Calculated properties

Formula & Symmetry & Method & Reflectance dip wavelength [nm] & Reflectance at the dip [%] \\
\hline
WPt$_{2}$ & Cmcm, #63 & r2SCAN & 670 & 54 \\
Sm$_{2}$Pd$_{2}$Cd & P4/mbm, #127 & r2SCAN & 440 & 45 \\
NaAuIn$_{2}$ & Cmcm, #63 & r2SCAN & 410 & 58 \\
Sr$_{2}$PdAu$_{3}$Ge$_{4}$ & P-4m2, #115 & r2SCAN & 410 & 37 \\
CaAg$_{4}$Sb$_{2}$ & R-3m, #166 & r2SCAN & 460 & 46 \\
Ca$_{3}$Ag$_{4}$Al$_{2}$ & C2/m, #12 & r2SCAN & 740 & 64 \\
HfMoCo4 & F-43m & r2SCAN & 520 & 56 \\
Mg$_{6}$IrAg$_{5}$ & Immm, #71 & r2SCAN & 570 & 66 \\
YRh3Si2 & P6/mmm & r2SCAN & 420 & 37 \\
Y$_{4}$In$_{2}$CN & P-3m1, #164 & r2SCAN & 400 & 28 \\
Ca6In5 & Immm & r2SCAN & 550 & 48 \\
ScRuIn$_{5}$ & P4/mmm, #123 & r2SCAN & 520 & 51 \\